Computed values

Q: What does DFT (r2SCAN) give for iron at the gallium position in D019 GaMn3 (1-in-6 replacement) (remark: not the ground state)?
A: The lattice parameter a is 5.501 Å, the cell length c is 4.448 Å, the average nearest-neighbor distance at the 12-coordinate dopant site is 2.704 Å and the change in cell volume per atom is 1.099 %.